Task: estimate the rev-vdW-DF2 result for Zr(N(CH3)2)4 on a clean Pt(111) slab (associative (non-dissociative) adsorption at 0.94 nm⁻²).
Answer: shortest bond from adsorbate Zr to surface Pt 2.84 Å